Calculated properties

hybrid DFT (HSE06) gives the oxygen-vacancy pair (O_i–v_Si) in 4H-SiC [No. 186] (h configuration on the Si sublattice, M(q = 0) = 0 μ_B, M(q = -1) = 1 μ_B) (remark: the same atoms are lower as another defect; the spin is unsure; may be a broken-symmetry spin state; such energies were too low in their lab check) a vertical emission energy for radiative capture of an electron by the defect in charge state 0 of 0.74 eV, an E_abs for electron photoemission to the conduction band from q = -1 (vertical) of 1.69 eV, a photon energy of vertical emission on hole capture at charge -1, if radiative of 1.45 eV and a vertical excitation energy from the VBM to the defect level, initial charge state 0 of 2.40 eV. DD-r²SCAN gives the titanium-magnesium pair (Ti_Hf–Mg_Hf) in monoclinic HfO2 [No. 14] (overall spin moment 0 μB when the defect charge is -2, 1 μB when it is -3) (remark: the pair isn't bound at some charges; the host also self-traps holes; such values missed their lab check) a photon energy of vertical emission on hole capture at charge -3, if radiative of 3.60 eV and a vertical excitation energy from the VBM to the defect level, initial charge state -2 of 5.81 eV. HISS gives a vacancy of Se in zinc-blende ZnSe [F-43m] (net spin 1 μB at charge +1 and 0 μB at charge 0) (remark: one charge is never the lowest (negative U); such values missed their lab check) a vertical emission energy for radiative capture of an electron by the defect in charge state +1 of 0.25 eV and a vertical excitation energy from the VBM to the defect level, initial charge state +1 of 2.61 eV. hybrid DFT (HSE06) predicts that the phosphorus-calcium pair (P_N–Ca_Ga) in α-GaN (overall spin moment 1 μB when the defect charge is 0, 0 μB when it is -1) (remark: the pair isn't bound at some charges; such energies were too low in their lab check) has a vertical emission energy for radiative capture of an electron by the defect in charge state 0 of 1.54 eV, an E_abs for electron photoemission to the conduction band from q = -1 (vertical) of 2.63 eV, a photon energy of vertical emission on hole capture at charge -1, if radiative of 0.59 eV and a vertical excitation energy from the VBM to the defect level, initial charge state 0 of 1.67 eV. hybrid DFT (HSE06) gives a phosphorus-for-nitrogen substitution in wurtzite AlN [No. 186] (overall spin moment 1 μB when the defect charge is +1, 0 μB when it is 0) (remark: such energies were too low in their lab check) a vertical emission energy for radiative capture of an electron by the defect in charge state +1 of 3.83 eV, an E_abs for electron photoemission to the conduction band from q = 0 (vertical) of 5.34 eV, a photon energy of vertical emission on hole capture at charge 0, if radiative of 0.25 eV and a vertical excitation energy from the VBM to the defect level, initial charge state +1 of 1.77 eV. hybrid DFT (HSE06) predicts that a substitutional silver atom in cubic diamond (C) (overall spin moment 2 μB when the defect charge is +1, 3 μB when it is 0) (remark: the spin is unsure; such energies were too low in their lab check) has a vertical emission energy for radiative capture of an electron by the defect in charge state +1 of 3.70 eV, an E_abs for electron photoemission to the conduction band from q = 0 (vertical) of 4.01 eV, a photon energy of vertical emission on hole capture at charge 0, if radiative of 1.28 eV and a vertical excitation energy from the VBM to the defect level, initial charge state +1 of 1.59 eV. hybrid DFT (HSE06) gives a tantalum-for-indium substitution in zinc-blende InP [No. 216] (overall spin moment 0 μB when the defect charge is +2, 1 μB when it is +1) (remark: such energies were too low in their lab check) a vertical emission energy for radiative capture of an electron by the defect in charge state +2 of 0.65 eV, an E_abs for electron photoemission to the conduction band from q = +1 (vertical) of 0.95 eV, a photon energy of vertical emission on hole capture at charge +1, if radiative of 0.40 eV and a vertical excitation energy from the VBM to the defect level, initial charge state +2 of 0.70 eV. hybrid DFT (HSE06) predicts that Ge on Al's site next to a vacancy of O in α-Al2O3 [R-3c] (net spin 0 μB at charge +3 and 1 μB at charge +2, in a metastable form at charge +2) (remark: one charge is never the lowest (negative U); the pair isn't bound at some charges; such energies were too low in their lab check) has a vertical emission energy for radiative capture of an electron by the defect in charge state +3 of 3.68 eV, an E_abs for electron photoemission to the conduction band from q = +2 (vertical) of 6.90 eV, a photon energy of vertical emission on hole capture at charge +2, if radiative of 1.21 eV and a vertical excitation energy from the VBM to the defect level, initial charge state +3 of 4.43 eV. DD-r²SCAN gives Nb on Ga's site in zinc-blende GaP [F-43m] (net spin 2 μB at charge 0 and 1 μB at charge -1) (remark: the spin is unsure; such values missed their lab check) a vertical emission energy for radiative capture of an electron by the defect in charge state 0 of 0.07 eV, an E_abs for electron photoemission to the conduction band from q = -1 (vertical) of 0.23 eV, a photon energy of vertical emission on hole capture at charge -1, if radiative of 2.12 eV and a vertical excitation energy from the VBM to the defect level, initial charge state 0 of 2.29 eV. DD-r²SCAN predicts that a vanadium-for-titanium substitution in rutile TiO2 [No. 136] (overall spin moment 1 μB when the defect charge is 0, 2 μB when it is -1) (remark: depends on the cell's size; such values missed their lab check) has a vertical emission energy for radiative capture of an electron by the defect in charge state 0 of 0.17 eV and an E_abs for electron photoemission to the conduction band from q = -1 (vertical) of 2.28 eV. DD-r²SCAN predicts that the titanium-magnesium pair (Ti_Si–Mg_Si) in β-Si3N4 (overall spin moment 1 μB when the defect charge is -1, 0 μB when it is -2) (remark: such values missed their lab check) has a vertical emission energy for radiative capture of an electron by the defect in charge state -1 of 4.03 eV, an E_abs for electron photoemission to the conduction band from q = -2 (vertical) of 5.92 eV, a photon energy of vertical emission on hole capture at charge -2, if radiative of 1.03 eV and a vertical excitation energy from the VBM to the defect level, initial charge state -1 of 2.92 eV. DD-r²SCAN gives Bi on Ga's site in beta-Ga2O3 [C2/m] (on the Ga site with 6 O neighbours at a mean 2.00 Å, net spin 0 μB at charge +2 and 1 μB at charge +1) (remark: such values missed their lab check) a vertical emission energy for radiative capture of an electron by the defect in charge state +2 of 1.47 eV and an E_abs for electron photoemission to the conduction band from q = +1 (vertical) of 4.10 eV. hybrid DFT (HSE06) predicts that a palladium-for-zirconium substitution in m-ZrO2 (overall spin moment 0 μB when the defect charge is 0, 1 μB when it is -1) (remark: such energies were too low in their lab check) has a vertical emission energy for radiative capture of an electron by the defect in charge state 0 of 1.78 eV and an E_abs for electron photoemission to the conduction band from q = -1 (vertical) of 4.21 eV. DFT (r2SCAN) predicts that Zr on Si's site next to interstitial O in α-quartz SiO2 [P3221] (net spin 1 μB at charge -1 and 0 μB at charge -2, in a metastable form at charge -2) (remark: such energies were too low in their lab check) has a vertical emission energy for radiative capture of an electron by the defect in charge state -1 of 0.72 eV, an E_abs for electron photoemission to the conduction band from q = -2 (vertical) of 4.78 eV, a photon energy of vertical emission on hole capture at charge -2, if radiative of 1.83 eV and a vertical excitation energy from the VBM to the defect level, initial charge state -1 of 5.88 eV. DFT (r2SCAN) gives the vacancy-magnesium pair (v_O–Mg_Hf) in ordered Hf0.5Zr0.5O2 [No. 7] (on the O sublattice with 2 Hf and 1 Zr neighbours, average bond length 2.11 Å, total magnetization 1 μB for q = +1 and 0 μB for q = 0) (remark: one charge is never the lowest (negative U); such energies were too low in their lab check) a vertical emission energy for radiative capture of an electron by the defect in charge state +1 of 3.25 eV. HISS predicts that the iron-carbon pair (Fe_i–C_Si) in diamond cubic Si [No. 227] (spin-polarized, total moment 3 μB at charge state +1 and 2 μB at charge state 0, not the lowest-energy structure but a metastable one at charge state +1) (remark: the pair isn't bound at some charges; such values missed their lab check) has a vertical emission energy for radiative capture of an electron by the defect in charge state +1 of 0.17 eV, an E_abs for electron photoemission to the conduction band from q = 0 (vertical) of 0.44 eV, a photon energy of vertical emission on hole capture at charge 0, if radiative of 0.99 eV and a vertical excitation energy from the VBM to the defect level, initial charge state +1 of 1.25 eV. DD-r²SCAN predicts that As on Ge's site next to a vacancy of Ge in diamond-cubic Ge [Fd-3m] (net spin 0 μB at charge -1 and 1 μB at charge -2) (remark: the spin is unsure; depends on the cell's size; such values missed their lab check) has a vertical emission energy for radiative capture of an electron by the defect in charge state -1 of 0.31 eV, an E_abs for electron photoemission to the conduction band from q = -2 (vertical) of 0.37 eV, a photon energy of vertical emission on hole capture at charge -2, if radiative of 0.34 eV and a vertical excitation energy from the VBM to the defect level, initial charge state -1 of 0.40 eV. DD-r²SCAN gives a titanium-for-aluminum substitution in B3 AlAs (overall spin moment 0 μB when the defect charge is +1, 1 μB when it is 0) (remark: such values missed their lab check) a vertical emission energy for radiative capture of an electron by the defect in charge state +1 of 1.35 eV, an E_abs for electron photoemission to the conduction band from q = 0 (vertical) of 1.71 eV, a photon energy of vertical emission on hole capture at charge 0, if radiative of 0.64 eV and a vertical excitation energy from the VBM to the defect level, initial charge state +1 of 1.00 eV. HISS predicts that Zn on Ga's site next to a vacancy of Ga in InGaZnO4 [P2/m] (with its cations ordered, net spin 3 μB at charge +1 and 2 μB at charge 0, in a metastable form at charge +1) (remark: the same atoms are lower as another defect; such values missed their lab check) has a vertical emission energy for radiative capture of an electron by the defect in charge state +1 of 1.59 eV and a vertical excitation energy from the VBM to the defect level, initial charge state +1 of 2.46 eV. DD-r²SCAN predicts that an arsenic-for-oxygen substitution in wurtzite ZnO [No. 186] (overall spin moment 1 μB when the defect charge is +4, 0 μB when it is +3) (remark: it has rearranged away from the named sites; one charge is never the lowest (negative U); the same atoms are lower as another defect; an unsure charge correction; such values missed their lab check) has a vertical emission energy for radiative capture of an electron by the defect in charge state +4 of 1.40 eV and a vertical excitation energy from the VBM to the defect level, initial charge state +4 of 1.95 eV. DFT (r2SCAN) gives a silicon-for-lanthanum substitution in hexagonal La2O3 [No. 164] (overall spin moment 0 μB when the defect charge is +1, 1 μB when it is 0) (remark: one charge is never the lowest (negative U); depends on the cell's size; the host also self-traps holes; such energies were too low in their lab check) a photon energy of vertical emission on hole capture at charge 0, if radiative of 3.01 eV. DFT (r2SCAN) gives Re on Mg's site in MgO [Fm-3m] (net spin 1 μB at charge +4 and 2 μB at charge +3) (remark: an unsure charge correction; one charge would lose its carrier to a band; such energies were too low in their lab check) a vertical emission energy for radiative capture of an electron by the defect in charge state +4 of 4.92 eV and a vertical excitation energy from the VBM to the defect level, initial charge state +4 of 0.77 eV. hybrid DFT (HSE06) predicts that the vacancy-oxygen pair (v_Ga–O_As) in zinc-blende GaAs [No. 216] (overall spin moment 2 μB when the defect charge is 0, 1 μB when it is -1) (remark: such energies were too low in their lab check) has a vertical emission energy for radiative capture of an electron by the defect in charge state 0 of 0.92 eV and a vertical excitation energy from the VBM to the defect level, initial charge state 0 of 0.43 eV.